Computed values

crystal & system & functional & remark & result \\
\hline
surface reaction CH3N(CH2)CH2CH2N(CH3)CH3_ads → CH3N(CH3)CH2CH2NCH3_ads + CH2_ads on CoSi2(111), Si termination & - & r2SCAN+rVV10//rev-vdW-DF2 & the same calculation in rev-vdW-DF2 missed its lab check & activation energy from the adsorbed reactant 0.55 eV \\
the reaction PF* → F* + P* on Ru/Si-terminated CsCl-type RuSi(110) & - & r2SCAN+rVV10//rev-vdW-DF2 & the same calculation in rev-vdW-DF2 missed its lab check & activation energy from the adsorbed reactant 0.55 eV \\
reaction Ti(N(CH3)2)2(NH3)Cl2* → Ti(N(CH3)2)2Cl2* + NH3* on N/Ti-terminated TiN(100) & - & rev-vdW-DF2 & this method missed its lab check & activation energy from the adsorbed reactant 1.24 eV \\
the reaction SiHF3* → SiF3* + H* on Ir(211) & - & optB88-vdW//rev-vdW-DF2 & the same calculation in rev-vdW-DF2 missed its lab check; it probably has a faster way to split; DFT didn't follow the whole path & activation energy from the adsorbed reactant 0.68 eV; TS energy vs. gas-phase reactant 0.34 eV \\
bond-breaking step that turns adsorbed CH3CH(CH3)NCCH3 into adsorbed CH3CH(CH3)NCCH2 plus hydrogen adatom on Ni/Si-terminated NiSi(111) & - & r2SCAN+rVV10//rev-vdW-DF2 & the same calculation in rev-vdW-DF2 missed its lab check & activation energy from the adsorbed reactant 1.19 eV \\
reaction Ru(Me-amd)2(CO)* → Ru(Me-amd)(CO)* + Me-amd* on Ru(0001) & Me-amd: N,N'-dimethylacetamidinate & optB88-vdW//rev-vdW-DF2 & the same calculation in rev-vdW-DF2 missed its lab check & activation energy from the adsorbed reactant 0.40 eV \\
SiCl2I2* → SiCl2I* + I* on C49 TiSi2(021) (Si-terminated, a < c < b setting) & - & RPBE//rev-vdW-DF2 & the reactant is unbound in this method, so this means little & activation energy from the adsorbed reactant 0.06 eV \\
bond-breaking step that turns adsorbed AlH2Br into adsorbed AlHBr plus hydrogen adatom on Al/Sc-terminated Al3Sc(111) & - & rev-vdW-DF2 & this method missed its lab check & activation energy from the adsorbed reactant 0.02 eV; TS energy vs. gas-phase reactant -1.73 eV \\
ring-opening step cyclo[CCCHCHCH]* → CHCHCHCC* on the Si-terminated NbSi2(10-12) surface & - & RPBE//rev-vdW-DF2 & the surface itself rearranges & activation energy from the adsorbed reactant 1.68 eV \\
reaction Cu(dmap)2* → Cu(dmap)* + dmap* on Al-terminated θ-CuAl2(001) precovered with 15.9 Al per nm² & 1.83 nm² cell, dmap: 1-dimethylamino-2-propoxide & RPBE//rev-vdW-DF2 & an adsorbed state may be short-lived; the surface itself rearranges & activation energy from the adsorbed reactant 0.29 eV \\
Al(CH3CH(CH2)CH3)2(MeC(NMe)2)* dissociation to Al(CH3CH(CH2)CH3)(MeC(NMe)2)* + CH3CH(CH2)CH3* on Al/Co-terminated CoAl(110) & Me-amd: N,N'-dimethylacetamidinate & RPBE//rev-vdW-DF2 & the program warned about an electronic state; the saddle has no imaginary mode on a rigid slab; the reactant is unbound in this method, so this means little & activation energy from the adsorbed reactant 0.57 eV \\
reaction ring-C6* → chain-C6* on Si-terminated IrSi(011) (axes b < a < c) & chain-C6: a chain of bare carbon atoms, ring-C6: a ring of bare carbon atoms & rev-vdW-DF2 & this method missed its lab check & activation energy from the adsorbed reactant 0.91 eV \\
bond-breaking step that turns adsorbed CH3CHCHCCH into adsorbed CH3CCHCCH plus hydrogen adatom on Al/Ir-terminated IrAl(110) & - & RPBE//rev-vdW-DF2 & - & activation energy from the adsorbed reactant 0.77 eV; TS energy vs. gas-phase reactant -0.75 eV \\
Cl abstraction from adsorbed SiCl3OC(CH3)(CHC(CH3)(O)), giving SiCl2OC(CH3)(CHC(CH3)(O))* + Cl*, on Si-terminated NiSi2(111) & - & optB88-vdW//rev-vdW-DF2 & the same calculation in rev-vdW-DF2 missed its lab check; a lower, chelated state may have been missed & activation energy from the adsorbed reactant 0.95 eV \\
the reaction CH2OH* → HCHO* + H* on Mo(110) & - & RPBE//rev-vdW-DF2 & - & activation energy from the adsorbed reactant 0.65 eV \\
the reaction AlH3(N(CH3)3)* → AlH2(N(CH3)3)* + H* on W(110) & - & optB88-vdW//rev-vdW-DF2 & the same calculation in rev-vdW-DF2 missed its lab check; it probably has a faster way to split & activation energy from the adsorbed reactant 0.11 eV; TS energy vs. gas-phase reactant -3.57 eV \\
the reaction WBr* → W* + Br* on Si-terminated tetragonal WSi2(112) & - & r2SCAN+rVV10//rev-vdW-DF2 & the same calculation in rev-vdW-DF2 missed its lab check & activation energy from the adsorbed reactant 1.33 eV \\
CH2N* → HCN* + H* on the Mo/Si-terminated (110) surface of tetragonal MoSi2 & - & optB88-vdW//rev-vdW-DF2 & the same calculation in rev-vdW-DF2 missed its lab check & activation energy from the adsorbed reactant 1.09 eV \\
surface reaction BH2F_ads → BH2_ads + F_ads on single-crystal Rh(211) & - & optB88-vdW//rev-vdW-DF2 & the same calculation in rev-vdW-DF2 missed its lab check; only an estimate, as no saddle converged & activation energy from the adsorbed reactant 2.02 eV; TS energy vs. gas-phase reactant 0.09 eV \\
reaction Ni(iPr-dad)2* → Ni(CH3CH(CH2)NCHCHNCH(CH3)CH3)(iPr-dad)* + H* on Ni-terminated δ-Ni2Si(100) (axes b < a < c) & iPr-dad: 1,4-diisopropyl-1,4-diazabutadiene & optB88-vdW//rev-vdW-DF2 & the same calculation in rev-vdW-DF2 missed its lab check; the barrier may be too low, as DFT didn't follow the whole path & activation energy from the adsorbed reactant 1.01 eV; TS energy vs. gas-phase reactant -1.31 eV \\
ligand-loss step on Al/Ni-terminated NiAl(110) (Ni(CH3N(CH2)CH2CH2N(CH3)CH3)Cl2* → NiCl2* + CH3N(CH2)CH2CH2N(CH3)CH3*) & - & rev-vdW-DF2 & this method missed its lab check; the barrier may be far too high, as the path may not begin at the reactant's lowest pose & activation energy from the adsorbed reactant 0.69 eV \\
surface reaction Al(N(CH3)2)Br2(ads) → Al(N(CH3)2)Br(ads) + Br(ads) on Al-terminated γ-TiAl(110) & - & rev-vdW-DF2 & this method missed its lab check & activation energy from the adsorbed reactant 0.15 eV; TS energy vs. gas-phase reactant -2.36 eV \\
the reaction CH2C(O)CHC(C)O* → CH2C(O)CHCO* + C* on Co(0001) & - & optB88-vdW//rev-vdW-DF2 & the same calculation in rev-vdW-DF2 missed its lab check & activation energy from the adsorbed reactant 0.93 eV \\
reaction Al(C2H5)2(Cp)* → Al(C2H5)2* + (Cp)* on Al-terminated Al3Ti(110) & - & rev-vdW-DF2 & this method missed its lab check; the barrier may be far too high, as the path may not begin at the reactant's lowest pose; DFT didn't follow the whole path & activation energy from the adsorbed reactant 0.56 eV; TS energy vs. gas-phase reactant -0.55 eV \\